{"formula": "Si dangling bond with three Si back-bonds near the SiO2/Si0.75Ge0.25(001) interface, the Si0.75Ge0.25 strained to Si", "case": "0.8 Å into the Si0.75Ge0.25 from interface 2, total charge +1, reaction: Si-H + H in a bond of the channel → bare Si + H2", "xc": "HISS", "remark": "one path at one site in one model; the H2 is bound to the site; the same calculation in HSE06 missed its lab check", "E(TS) − E(neutral DB) − E(H2, gas) − E(hole at Si0.75Ge0.25 VBM) [eV]": 0.65, "FS energy vs. bare neutral DB, H2(g) and a hole at the Si0.75Ge0.25 VB edge [eV]": 0.21}
{"formula": "near-interface Si dangling bond with one Ge and two Si back-bonds under HfO2/SiO2 on Si-strained Si0.75Ge0.25(001)", "case": "0.4 Å into the Si0.75Ge0.25 from interface 1, the upper (001) face of Si0.75Ge0.25 against SiO2, total charge +1, reaction: Si-H + H in a bond of the channel → bare Si + H2", "xc": "HISS", "remark": "one path at one site in one model; the same calculation in HSE06 missed its lab check", "E(TS) − E(neutral DB) − E(H2, gas) − E(hole at Si0.75Ge0.25 VBM) [eV]": 0.58, "FS energy vs. bare neutral DB, H2(g) and a hole at the Si0.75Ge0.25 VB edge [eV]": -0.01}